ZnNi(CN)4 [P42/mcm]
functional: r2SCAN meta-GGA
atomic volume: 17.8 Å³ per atom

WMoB2 [I41md], (112) surface
functional: DFT-LDA
specific surface energy: 3.04 J m⁻²

Au1 Pd1 Ti6 [Pm-3]
functional: r2SCAN meta-GGA
average energy of a set of vacancies: 2.52 eV

Na2 Sn1 Te4 Zr1 [P2/c]
functional: r²SCAN+rVV10
atomic volume: 30.2 Å³ per atom

Ge1 Sn2 Y1 [Cmcm], (010) facet
functional: the study of adsorption in HSE06 (starting from r²SCAN's structures)
adsorption energy E_ads of O at the HSE06 level: 0.89 eV

Ga4 Hf12 N9 Y6 [C2/m]
functional: r2SCAN meta-GGA
bulk elastic modulus: 155 GPa

Al8 Ba8 N1 O39 Sr7 Y9 [Pm], site: Y1
functional: PBEsol, at the ground state's structure
estimated E_C − E_5d(Ce³⁺): 0.71 eV

Hg1 Mg2 O4 Zn1 [Pmn21]
functional: HSE06 hybrid DFT
ΔH_f: -1.77 eV per atom

B6 Hf2 Lu1 [R-3m]
functional: r2SCAN meta-GGA
magnetization M: 0.00 μB/atom

Co8 Hf3 Ni4 [Fm-3m]
functional: r2SCAN meta-GGA
max. atomic moment: 1.60 Bohr magnetons
magnetization: 0.72 T
magnitude of the spin polarization at the Fermi level: 51 %
energy gain of the FM state over the most stable alternative spin configuration: 68 meV per magnetic atom

Hf1 Mg2 O6 Ti1 [R3], neutral oxygen vacancy, oxygen-rich environment
functional: r²SCAN+U
defect formation enthalpy ΔH_f: 6.79 eV

Hf15 Mg16 N32 Ti1 [P-4m2], (201) facet
functional: r2SCAN meta-GGA
specific surface energy: 1.72 J m⁻²

1T-NbTe2
functional: r²SCAN+rVV10
remark: the magnetic order is undecided
magnetization M: 0.00 μB/atom

In1 Li1 S1 Se1 [P-3m1]
functional: r²SCAN+rVV10
ΔH_f: -1.01 eV per atom

B3 Mo1 Ti1 [Cmcm], (101) facet
functional: r2SCAN meta-GGA
work function Φ: 4.46 eV

Cu2 In2 Ir1 Pt3 [Fmmm]
functional: r2SCAN meta-GGA
atomic volume: 15.3 Å³ per atom

Sc5Ni8B6C7 [I4/mmm], (001) surface
functional: the study of adsorption in HSE06+D4 (starting from r²SCAN's structures)
adsorption energy of hydrogen from HSE06 with the D4 dispersion correction: -0.28 eV
energy of adsorption of CO from the D4-corrected HSE06 hybrid functional: -0.88 eV
HSE06+D4 adsorption energy difference ΔE_H* − ΔE_CO*: 0.60 eV

Hg3 Mn4 Pd2 Rh3 [Pmmm]
functional: r2SCAN meta-GGA
computed bandgap: 0.00 eV

Al3 In1 N4 [Pmn21], fluorine at the nitrogen position
functional: the study of a defect in HSE06 (with r²SCAN's lattice and size correction)
donor level below the CBM (HSE06): 1.28 eV
HSE06 ionization energy of the deepest defect level, measured from the nearer band edge: 1.28 eV

Ba2 Hf1 O4 [I4/mmm]
functional: r²SCAN+U
shear elastic modulus: 62 GPa
Young's modulus E: 159 GPa

Ge1 Te4 Zn2 [I-42m]
functional: HSE06 hybrid DFT
computed bandgap: 1.12 eV

BeGa2Se4 [I-4], (102) surface
functional: r²SCAN+rVV10
specific surface energy: 0.69 J m⁻²

Hg3 Se4 Zn1 [I-42m]
functional: r²SCAN+rVV10
magnetization M: 0.00 μB/atom

Ga1 Ni5 Tl2 [I4/mmm]
functional: r2SCAN meta-GGA
remark: the magnetic order is undecided
max. atomic moment: 0.53 Bohr magnetons
magnetization: 0.14 T
magnitude of the spin polarization at the Fermi level: 8 %
energy gain of the FM state over the most stable alternative spin configuration: 3.4 meV per magnetic atom

HfTi3N2 [Amm2], (102) surface
functional: r²SCAN+rVV10
specific surface energy: 2.65 J m⁻²

Al1 La4 O20 Ta4 Ti1 Tl1 [P21]
functional: r2SCAN meta-GGA
ΔH_f: -3.30 eV per atom

Hf5 Te4 [I4/m]
functional: GGA-PBEsol
magnetization M: 0.00 μB/atom

Cs1 Mo2 Rb1 Sb3 Se3 Tc3 W1 [P21/m]
functional: r²SCAN+rVV10
remark: the magnetic order is undecided
magnetization M: 0.03 μB/atom

sulvanite-type Cu3TaSe4 [P-43m]
functional: DD-r²SCANH with spin-orbit coupling
bandgap difference (lowest direct − fundamental, DD-r2SCANH): 0.54 eV

Al1 Ga1 Ni2 [Fm-3m]
functional: r2SCAN meta-GGA
bulk elastic modulus: 179 GPa

Al3 Mn1 Nb2 [P63/mmc]
functional: r2SCAN meta-GGA
bulk elastic modulus: 147 GPa

In5 Pt3 [C2/m]
functional: the RPA on formation and cohesion (on r²SCAN's orbitals)
RPA cohesive energy: 4.17 eV per atom